| Compound | Symmetry | System | Theory | Remark | Energy change of the overall reaction per etched atom [eV] |
|---|---|---|---|---|---|
| crystalline LaF3 | P-3c1 | etch reaction LaF3(s) + 3 H2O(g) → La(OH)3(g) + 3 HF(g) | RPBE//r2SCAN+rVV10 | only r2SCAN+rVV10 has a lab check's verdict | 4.61 |